transition-state theory on PBE0-D3(BJ) on r²SCAN+rVV10 geometries run on compacted SiO2 glass, one Ar atom (remark: not checked against measurements; the glass is a bond-switching model; uncertain by an order of magnitude or more; a real film may be far more permeable) finished: log10 permeability in mol/(m s Pa) at 25 °C (dilute-gas limit, median of 5 cells) = -53.4, log10 permeability in mol/(m s Pa) at 200 °C (dilute-gas limit, median of 5 cells) = -39.0, log10 permeability in mol/(m s Pa) at 400 °C (dilute-gas limit, median of 5 cells) = -31.6, log10 permeability in mol/(m s Pa) at 900 °C (dilute-gas limit, median of 5 cells) = -24.2
transition-state theory on r²SCAN+rVV10 run on organosilicate glass (SiCOH) with two methyl groups to three Si (modelled as Si27C18O45H54), one H2O molecule, at one cell's bottleneck, centred 1.61 Å from the nearest atom of the undisturbed glass, closest contact H to O 2.07 Å (remark: not checked against measurements; the glass is a bond-switching model; a lower path may be missing; uncertain by an order of magnitude or more; a real film may be far more permeable) finished: log₁₀ gas permeability in mol·m/(m²·s·Pa), that cell, dilute limit, 200 °C = -13.8, log₁₀ gas permeability in mol·m/(m²·s·Pa), that cell, dilute limit, 400 °C = -14.0
transition-state theory on rev-vdW-DF2 on r²SCAN+rVV10 geometries run on Si36O75H6 model of amorphous SiO2 with a 1:6 OH-to-Si ratio, one Xe atom (remark: not checked against measurements; the glass is a bond-switching model; uncertain by an order of magnitude or more; a real film may be far more permeable) finished: log10 permeability in mol/(m s Pa) at 25 °C (dilute-gas limit, median of 5 cells) = -45.5, log10 permeability in mol/(m s Pa) at 200 °C (dilute-gas limit, median of 5 cells) = -33.8, log10 permeability in mol/(m s Pa) at 400 °C (dilute-gas limit, median of 5 cells) = -27.9
transition-state theory on r²SCAN+rVV10 run on OSG (SiCOH) with one methyl group per three Si atoms (modeled as Si30C10O55H30), one H2 molecule, at the bottleneck in one periodic cell, closest contact 2.19 Å between H of the gas and H of the glass, opening centred 2.27 Å from the nearest atom of the undisturbed structure (remark: not checked against measurements; the glass is a bond-switching model; the gas only turns or shifts at the saddle; the top is approximate, as no saddle converged; uncertain by an order of magnitude or more; a real film may be far more permeable) finished: log₁₀ gas permeability in mol·m/(m²·s·Pa), that cell, dilute limit, 25 °C = -15.5, log₁₀ gas permeability in mol·m/(m²·s·Pa), that cell, dilute limit, 200 °C = -14.5, log₁₀ gas permeability in mol·m/(m²·s·Pa), that cell, dilute limit, 400 °C = -13.9
transition-state theory on r²SCAN+rVV10 run on GeS2 in the amorphous state, one Ar atom (remark: not checked against measurements; a learned potential made the glass; uncertain by an order of magnitude or more; a real film may be far more permeable; in some cells the top is approximate, as no saddle converged, or what the saddle joins is unconfirmed, or the barrier is only a lower bound for its path) finished: log10 permeability in mol/(m s Pa) at 25 °C (dilute-gas limit, median of 5 cells) = -23.6, log10 permeability in mol/(m s Pa) at 200 °C (dilute-gas limit, median of 5 cells) = -20.0, log10 permeability in mol/(m s Pa) at 400 °C (dilute-gas limit, median of 5 cells) = -18.1
transition-state theory on r²SCAN+rVV10 run on phosphosilicate glass (PSG) with P:Si = 1:8 (Si32P4O74 model), one Ne atom, single-cell bottleneck in a ring containing 10 silicon, 1 phosphorus and 11 oxygen atoms, center-to-nearest-atom distance 2.21 Å in the pristine glass, closest approach 2.41 Å between Ne and O (remark: not checked against measurements; the glass is a bond-switching model; uncertain by an order of magnitude or more; a real film may be far more permeable) finished: log₁₀ gas permeability in mol·m/(m²·s·Pa), that cell, dilute limit, 25 °C = -18.7, log₁₀ gas permeability in mol·m/(m²·s·Pa), that cell, dilute limit, 200 °C = -16.9, log₁₀ gas permeability in mol·m/(m²·s·Pa), that cell, dilute limit, 400 °C = -15.9, log₁₀ gas permeability in mol·m/(m²·s·Pa), that cell, dilute limit, 900 °C = -14.9
transition-state theory on r²SCAN+rVV10 run on a-Si:H with C_H = 10 at.% (simulation cell: H12Si108), one HF molecule, bottleneck of one simulation box, all-Si ring of size 11, nearest atom of the unperturbed glass 1.46 Å from the center, minimum guest–host separation r(H···H) = 1.22 Å (remark: not checked against measurements; a learned potential made the glass; for the intact gas, which may also react with the glass; a lower path may be missing; uncertain by an order of magnitude or more; a real film may be far more permeable) finished: log₁₀ gas permeability in mol·m/(m²·s·Pa), that cell, dilute limit, 25 °C = -33.4, log₁₀ gas permeability in mol·m/(m²·s·Pa), that cell, dilute limit, 200 °C = -26.7, log₁₀ gas permeability in mol·m/(m²·s·Pa), that cell, dilute limit, 400 °C = -23.3
transition-state theory on r²SCAN+rVV10 run on hydrogenated amorphous silicon carbonitride (SiCN:H) with 39% H (modelled as Si36N22C28H54), one NO molecule (remark: not checked against measurements; the glass is a bond-switching model; the search can miss sites where the gas takes an electron or reacts; uncertain by an order of magnitude or more; a real film may be far more permeable; in some cells the barrier is only a lower bound for its path, or the top is approximate, as no saddle converged) finished: log10 permeability in mol/(m s Pa) at 25 °C (dilute-gas limit, median of 5 cells) = -18.7, log10 permeability in mol/(m s Pa) at 200 °C (dilute-gas limit, median of 5 cells) = -17.4, log10 permeability in mol/(m s Pa) at 400 °C (dilute-gas limit, median of 5 cells) = -16.7
transition-state theory on r²SCAN+rVV10 run on amorphous ZrO2, one H2 molecule, at one cell's bottleneck, in a ring of 4 Zr and 4 O atoms, centred 0.8 Å from the nearest atom of the undisturbed glass, closest contact H to O 1.92 Å (remark: not checked against measurements; a learned potential made the glass; bonds of the glass change; for the intact gas, which may also react with the glass; uncertain by an order of magnitude or more; a real film may be far more permeable) finished: log₁₀ gas permeability in mol·m/(m²·s·Pa), that cell, dilute limit, 25 °C = -50.1, log₁₀ gas permeability in mol·m/(m²·s·Pa), that cell, dilute limit, 200 °C = -36.7, log₁₀ gas permeability in mol·m/(m²·s·Pa), that cell, dilute limit, 400 °C = -29.9
transition-state theory on r²SCAN+rVV10 run on hydrogenated amorphous silicon nitride (SiN:H) with 20% H (modelled as Si44N62H26), one N2 molecule, at one cell's bottleneck, in a ring of 6 Si and 6 N atoms, centred 1.52 Å from the nearest atom of the undisturbed glass, closest contact N to H 2.03 Å (remark: not checked against measurements; the glass is a bond-switching model; for the intact gas, which may also react with the glass; uncertain by an order of magnitude or more; a real film may be far more permeable) finished: log₁₀ gas permeability in mol·m/(m²·s·Pa), that cell, dilute limit, 25 °C = -71.3, log₁₀ gas permeability in mol·m/(m²·s·Pa), that cell, dilute limit, 200 °C = -50.7, log₁₀ gas permeability in mol·m/(m²·s·Pa), that cell, dilute limit, 400 °C = -40.2
transition-state theory on r²SCAN+rVV10 run on a-C:H with 36 at.% H (modeled as C96H54), one H2O molecule, bottleneck site of one cell, centred 1.56 Å from the nearest atom of the original gas-free glass, encircled by 17 C ring atoms, nearest contact oxygen to hydrogen at 1.92 Å (remark: not checked against measurements; the glass is a bond-switching model; may hold only below about 10^3 Pa; for the intact gas, which may also react with the glass; uncertain by an order of magnitude or more; a real film may be far more permeable) finished: log₁₀ gas permeability in mol·m/(m²·s·Pa), that cell, dilute limit, 25 °C = -34.4
transition-state theory on r²SCAN on r²SCAN+rVV10 geometries run on hydrogenated amorphous silicon carbide (SiC:H) with 42% H (modelled as Si40C44H60), one Ne atom (remark: not checked against measurements; the glass is a bond-switching model; uncertain by an order of magnitude or more; a real film may be far more permeable) finished: log10 permeability in mol/(m s Pa) at 25 °C (dilute-gas limit, median of 5 cells) = -30.4, log10 permeability in mol/(m s Pa) at 200 °C (dilute-gas limit, median of 5 cells) = -24.3, log10 permeability in mol/(m s Pa) at 400 °C (dilute-gas limit, median of 5 cells) = -21.2
transition-state theory on rev-vdW-DF2 on r²SCAN+rVV10 geometries run on a-SiOCN containing 11 at.% H (Si40O40N18C10H14 cell), one H2O molecule (remark: not checked against measurements; the glass is a bond-switching model; for the intact gas, which may also react with the glass; uncertain by an order of magnitude or more; a real film may be far more permeable; in some cells the top is approximate, as no saddle converged) finished: log10 permeability in mol/(m s Pa) at 200 °C (dilute-gas limit, median of 5 cells) = -17.9, log10 permeability in mol/(m s Pa) at 400 °C (dilute-gas limit, median of 5 cells) = -17.0
transition-state theory on rev-vdW-DF2 on r²SCAN+rVV10 geometries run on AlN in the amorphous state, one He atom (remark: not checked against measurements; a learned potential made the glass; uncertain by an order of magnitude or more; a real film may be far more permeable; in some cells counted from a lower form of the glass) finished: log10 permeability in mol/(m s Pa) at 25 °C (dilute-gas limit, median of 5 cells) = -56.1, log10 permeability in mol/(m s Pa) at 200 °C (dilute-gas limit, median of 5 cells) = -40.3, log10 permeability in mol/(m s Pa) at 400 °C (dilute-gas limit, median of 5 cells) = -32.4
transition-state theory on PBE0-D3(BJ) on r²SCAN+rVV10 geometries run on Si4O5N2 in the amorphous state, one CO2 molecule (remark: not checked against measurements; a learned potential made the glass; for the intact gas, which may also react with the glass; uncertain by an order of magnitude or more; a real film may be far more permeable) finished: log10 permeability in mol/(m s Pa) at 25 °C (dilute-gas limit, median of 5 cells) = -43.4, log10 permeability in mol/(m s Pa) at 200 °C (dilute-gas limit, median of 5 cells) = -33.2, log10 permeability in mol/(m s Pa) at 400 °C (dilute-gas limit, median of 5 cells) = -28.0, log10 permeability in mol/(m s Pa) at 900 °C (dilute-gas limit, median of 5 cells) = -22.5
transition-state theory on r²SCAN+rVV10 run on a-SiBCN containing 8 at.% H (Si28B24N54C8H10 cell), one NH3 molecule, one amorphous cell, at the diffusion path's bottleneck, nearest atom 1.35 Å from its center in the gas-free matrix, minimum penetrant–matrix distance N–H 1.63 Å (remark: not checked against measurements; the glass is a bond-switching model; may hold only below about 10^-8 Pa; for the intact gas, which may also react with the glass; the gas only turns or shifts at the saddle; the barrier is only a lower bound for its path; a lower path may be missing; uncertain by an order of magnitude or more; a real film may be far more permeable) finished: log₁₀ gas permeability in mol·m/(m²·s·Pa), that cell, dilute limit, 25 °C = -26.3
transition-state theory on r²SCAN+rVV10 run on a-SiOC (9 at.% C, H-free, Si42C10O64 supercell), one N2 molecule, passing through a ring of 7 Si and 7 O at one periodic cell's bottleneck, centred 2.31 Å from the nearest atom of the undisturbed structure, closest contact 2.52 Å between N of the gas and O of the glass (remark: not checked against measurements; the glass is a bond-switching model; for the intact gas, which may also react with the glass; uncertain by an order of magnitude or more; a real film may be far more permeable) finished: log₁₀ gas permeability in mol·m/(m²·s·Pa), that cell, dilute limit, 25 °C = -29.7, log₁₀ gas permeability in mol·m/(m²·s·Pa), that cell, dilute limit, 200 °C = -24.4, log₁₀ gas permeability in mol·m/(m²·s·Pa), that cell, dilute limit, 400 °C = -21.7, log₁₀ gas permeability in mol·m/(m²·s·Pa), that cell, dilute limit, 900 °C = -18.7
transition-state theory on r²SCAN+rVV10 run on Si2N2O in the amorphous state, one Ar atom, one simulation cell's bottleneck, Si6N2O4 ring, centered 1.97 Å from the closest atom of the pristine glass, closest contact Ar···N = 2.38 Å (remark: not checked against measurements; a learned potential made the glass; uncertain by an order of magnitude or more; a real film may be far more permeable) finished: log₁₀ gas permeability in mol·m/(m²·s·Pa), that cell, dilute limit, 25 °C = -78.7, log₁₀ gas permeability in mol·m/(m²·s·Pa), that cell, dilute limit, 200 °C = -55.0, log₁₀ gas permeability in mol·m/(m²·s·Pa), that cell, dilute limit, 400 °C = -42.9, log₁₀ gas permeability in mol·m/(m²·s·Pa), that cell, dilute limit, 900 °C = -30.8
transition-state theory on rev-vdW-DF2 on r²SCAN+rVV10 geometries run on Si22C22O33H66 model of organosilicate glass (SiCOH) with a methyl-to-silicon ratio of 1, one H2O molecule (remark: not checked against measurements; the glass is a bond-switching model; uncertain by an order of magnitude or more; a real film may be far more permeable; in some cells a lower path may be missing) finished: log10 permeability in mol/(m s Pa) at 200 °C (dilute-gas limit, median of 5 cells) = -15.0, log10 permeability in mol/(m s Pa) at 400 °C (dilute-gas limit, median of 5 cells) = -14.8
transition-state theory on r²SCAN on r²SCAN+rVV10 geometries run on a-SiCN:H (21 at.% H, Si46N32C26H28), one N2 molecule (remark: not checked against measurements; the glass is a bond-switching model; for the intact gas, which may also react with the glass; may be too low, as a cell with no path isn't counted; uncertain by an order of magnitude or more; a real film may be far more permeable; in some cells the gas only turns or shifts at the saddle, or the gas is partly an ion, which semilocal DFT favours, or the top is approximate, as no saddle converged) finished: log10 permeability in mol/(m s Pa) at 25 °C (dilute-gas limit, median of 4 cells) = -55.1, log10 permeability in mol/(m s Pa) at 200 °C (dilute-gas limit, median of 4 cells) = -40.5, log10 permeability in mol/(m s Pa) at 400 °C (dilute-gas limit, median of 4 cells) = -33.0
transition-state theory on r²SCAN+rVV10 run on Ga2O3 in the amorphous state, one H2 molecule, passing through a ring of 5 Ga and 5 O at one periodic cell's bottleneck, centred 1.68 Å from the nearest atom of the undisturbed structure, closest contact 1.93 Å between H of the gas and O of the glass (remark: not checked against measurements; a learned potential made the glass; bonds of the glass change; for the intact gas, which may also react with the glass; uncertain by an order of magnitude or more; a real film may be far more permeable) finished: log₁₀ gas permeability in mol·m/(m²·s·Pa), that cell, dilute limit, 25 °C = -51.3, log₁₀ gas permeability in mol·m/(m²·s·Pa), that cell, dilute limit, 200 °C = -37.3, log₁₀ gas permeability in mol·m/(m²·s·Pa), that cell, dilute limit, 400 °C = -30.3
transition-state theory on r²SCAN+rVV10 run on amorphous SiOₓ with x = 1.75 (modelled as Si40O70), one Ar atom, at one cell's bottleneck, in a ring of 8 Si and 7 O atoms, centred 2.54 Å from the nearest atom of the undisturbed glass, closest contact Ar to O 2.77 Å (remark: not checked against measurements; the glass is a bond-switching model; may hold only below about 10^5 Pa; uncertain by an order of magnitude or more; a real film may be far more permeable) finished: log₁₀ gas permeability in mol·m/(m²·s·Pa), that cell, dilute limit, 25 °C = -22.1
transition-state theory on PBE0-D3(BJ) on r²SCAN+rVV10 geometries run on CH2-bridged OSG (SiCOH) with CH2 at 25% of the bridging sites (modeled as Si32C16O48H32), one CO2 molecule (remark: not checked against measurements; the glass is a bond-switching model; may hold only below about 10^4 Pa; uncertain by an order of magnitude or more; a real film may be far more permeable; in some cells a lower path may be missing) finished: log10 permeability in mol/(m s Pa) at 25 °C (dilute-gas limit, median of 5 cells) = -23.7
transition-state theory on r²SCAN+rVV10 run on sp²-bonded a-BN, one Kr atom, at the bottleneck of one cell, in a ring of 7 B and 7 N atoms, centered 0.92 Å from the nearest atom of the unperturbed glass, shortest contact Kr–B 1.93 Å (remark: not checked against measurements; the glass is a bond-switching model; bonds of the glass change; uncertain by an order of magnitude or more; a real film may be far more permeable) finished: log₁₀ gas permeability in mol·m/(m²·s·Pa), that cell, dilute limit, 25 °C = -124.1, log₁₀ gas permeability in mol·m/(m²·s·Pa), that cell, dilute limit, 200 °C = -83.7, log₁₀ gas permeability in mol·m/(m²·s·Pa), that cell, dilute limit, 400 °C = -63.2